DFT results

rev-vdW-DF2 predicts that Hf(OMe)4 adsorbed on TiN(111), with a full layer of O in the places of the next N, and H on one O in three (coverage 1.08 × 10¹⁴ cm⁻², molecular state) (remark: an idealized termination) has a minimum Hf-O distance between adsorbate Hf and surface O of 2.19 angstrom.
r2SCAN+rVV10 predicts that HfF$_{4}$/(2×1)-O/W(110) with half a monolayer of threefold-site O (coverage 0.88 × 10¹⁴ cm⁻², molecular state) has a minimum Hf-O distance between adsorbate Hf and surface O of 2.26 angstrom, a minimum F-W distance between adsorbate F and surface W of 2.17 angstrom and a largest change in Hf-F bond length on adsorption of 0.199 angstrom.
r2SCAN+rVV10 gives HfI$_{4}$ adsorbed on α-quartz SiO$_{2}$(0001) with 9.7 × 10¹⁴ geminal silanols per cm² (coverage 0.70 × 10¹⁴ cm⁻², molecular state) a minimum Hf-O distance between adsorbate Hf and surface O of 2.35 angstrom, a shortest O-H···I hydrogen bond length, from surface H to acceptor I of 2.68 angstrom and a largest change in Hf-I bond length on adsorption of 0.062 angstrom.
vdW-DF2 predicts that HfCl4 adsorbed on bare RuO2(110) (coverage 0.85 per nm², intact) (remark: partly dissociated, with a bond stretched by over 18%) has a minimum Hf-O distance between adsorbate Hf and surface O of 2.12 angstrom.
vdW-DF2 gives HfCl$_{4}$ over Ru(0001) partly covered by a (2×2) O adlayer of one-quarter monolayer in hcp threefold hollows (coverage 0.99 × 10¹⁴ cm⁻², molecular state) a minimum Hf-O distance between adsorbate Hf and surface O of 2.10 angstrom.
vdW-DF2 predicts that Hf(NEt2)4 adsorbed on Mo(110), with half a layer of O in threefold hollows (2×1) (coverage 0.55 × 10¹⁴ cm⁻², molecular state) (remark: at best metastable, as a reacted form is lower in r2SCAN+rVV10) has a minimum Hf-O distance between adsorbate Hf and surface O of 2.41 angstrom.